According to HSE06 on r2SCAN geometries, interstitial Mo in amorphous ZrSiO4 (charge +1, Fermi level at mid-gap, mean over cells' lowest sites) (remark: not checked against measurements; a learned potential made the glass) has a solution energy referenced to the isolated Mo atom of -3.11 eV.
According to PBEsol on r2SCAN geometries, a Ga_{Si} center in orthorhombic Si2 Zr1 (space group Cmcm) (the lowest of the inequivalent sites, rich limits set by the pure elements or spontaneous vacancies, ignoring other compounds) (remark: not checked against measurements) has a heat of solution of bulk gallium at the Zr-rich limit of -1.16 eV and a heat of solution of bulk gallium at the Si-rich limit of -0.02 eV.
At the RPBE on r2SCAN geometries level, a Cd_{Cu} center in cubic Cu (space group Fm-3m) (remark: not checked against measurements) shows a dissolution energy of Cd, referenced to bulk Cd of 0.54 eV.
At the RPBE on r2SCAN geometries level, a Zn_{i} center in tetragonal C1 N1 Ti2 (space group I41/amd) (an ordered alloy) (remark: not checked against measurements) shows a dissolution energy of Zn, referenced to bulk Zn of 7.81 eV.
According to optB86b-vdW on r2SCAN geometries, Cd on Pd's site in Pd2Si (space group P-62m) (the lowest of the inequivalent sites) (remark: not checked against measurements) has a Cd impurity formation energy, referenced to bulk Cd and bulk Pd of 1.05 eV.
According to r²SCAN, Pd on Nb's site in NbN (space group P-6m2) (rich limits set by the pure elements or spontaneous vacancies, ignoring other compounds) (remark: not checked against measurements) has a heat of solution of bulk palladium at the Nb-rich limit of 4.08 eV and a heat of solution of bulk palladium at the N-rich limit of 1.42 eV.
At the rev-vdW-DF2 on r2SCAN+rVV10 geometries level, one triplet O2 molecule in amorphous Al2O3 (at one cell's lowest site, centred 2.36 Å from the nearest atom of the undisturbed glass, closest contact O to Al 2.37 Å) (remark: not checked against measurements; a learned potential made the glass; the search can miss sites where the gas takes an electron or reacts) shows a solution energy (relative to the free gas, negative if bound) of 0.57 eV.
At the r²SCAN level, interstitial O in MoN (space group Pnma) (most stable site, O takes a site of N and pushes that atom out, O next to 6 Mo and 4 N, host N displaced off the lattice sites, O taken from H2O with release of H2) (remark: not checked against measurements; the defect's cell may have distorted, which slightly raises its energy; the lowest interstitial has a host atom off its site, which may take a high barrier to reach; in the undisturbed crystal it would dissolve less, bind to vacancies much more strongly and perhaps move faster) shows a solution energy without ZPE correction of 3.33 eV and a ZPE-corrected solution energy of 3.09 eV.
At the r2SCAN+rVV10 on r2SCAN geometries level, Mn dissolved interstitially in low-k organosilicate glass (SiCOH) with two CH3 groups for every three Si (charge +2, Fermi level at mid-gap, mean over cells' lowest sites) (remark: not checked against measurements; the glass is a bond-switching model) shows a dissolution energy relative to bulk Mn of 2.37 eV and a solution energy referenced to the isolated Mn atom of -1.08 eV.
At the DD-PBE0 on r2SCAN geometries level, interstitial Ir in amorphous Hf2Si2O5N2 (charge -1, Fermi level at mid-gap, mean over cells' lowest sites) (remark: not checked against measurements; a learned potential made the glass) shows a solution energy referenced to the isolated Ir atom of -3.31 eV.
At the PBEsol on r2SCAN geometries level, Mn incorporated on the C sublattice in Ta$_2$AlC (space group #194) (remark: not checked against measurements) shows a Mn impurity formation energy, referenced to bulk Mn and diamond of 5.75 eV.
At the r²SCAN level, a Co_{Ni} center in cubic Ni1 Si2 (space group Fm-3m) (remark: not checked against measurements) shows a Co impurity formation energy, referenced to bulk Co and bulk Ni of -0.62 eV.